formula; system; functional; remark; E_form(q = 0) [eV]
Si monovacancy near the interface between Al₂O₃ and Si(001); 3.0 Å into the Si from interface 2, the lower (001) face of Si against Al2O3, at a site bonded to 4 Si, Fermi level at the VBM of Si, against Si; r2SCAN; "one site in one model; a broken-symmetry spin state; not checked against measurements"; 4.15